Calculated properties

BaTi2Mn2O9 (space group Pmmn) by PBE+U => magnetic moment per atom 0.43 μB per atom
K2SnCl6 (space group P21/c), +2.4% biaxial strain in the (010) plane by r²SCAN => longest Sn–neighbour distance in the first coordination sphere 2.455 Å